When BaCo3Ni2 (P6/mmm) is calculated with r2SCAN meta-GGA, the E_form is 0.3 eV/atom.